Computed values

Crystal	Space group	System	Functional	Remark	Result
Zn2Cd2Se3Te	Pm	iodine-for-selenium substitution (I_Se) (site 5 of 6), 1 out of 12	DFT (LDA)	-	calculated maximum bandgap in the neighbourhood of the Fermi energy 0.302 eV; calculated electronic gap between occupied and empty levels 0.000 eV
NaIn2GaI4	P2/m	neutral I-on-Na antisite, 32-atom cell	DFT-r2SCAN	doubtful: the moment doesn't fit the electron count, so bands are partly filled on this k-mesh	calculated maximum bandgap in the neighbourhood of the Fermi energy 1.092 eV; calculated electronic gap between occupied and empty levels 0.000 eV
thortveitite-type indium disilicate	-	ruthenium-for-indium substitution (Ru_In), 1 out of 6	DFT-PBEsol	doubtful	calculated maximum bandgap in the neighbourhood of the Fermi energy 1.501 eV
InTe (indium monotelluride)	-	neutral indium vacancy defect (Vac_In) in a sheet, 36 atoms per supercell	DFT (LDA)	-	calculated maximum bandgap in the neighbourhood of the Fermi energy 0.862 eV; calculated electronic gap between occupied and empty levels 0.000 eV